First-principles data

hexagonal Pd₂Ge by r2SCAN => G 43 GPa, Young's modulus E 118 GPa